First-principles data

We ran RPBE//rev-vdW-DF2 on C2H5 adsorbed on the Mo(110) surface precovered with 1.7 × 10^14 C6H6/cm² (supercell area of 1.75 nm²) (remark: the same calculation in rev-vdW-DF2 missed its lab check on clean surfaces) and found that its formation energy (against CH4(g) and H2(g)) is 1.69 eV.